Computed values

At the r2SCAN+U level, yttrium oxide (Y2O3) in R-3, #148 (spin polarisation off) shows a formation energy of -3.9 eV per atom. In the lab, Y2O3 (Ia-3) shows a formation enthalpy of -1905.3 kJ/mol, or -3.9494 eV/atom (298 K).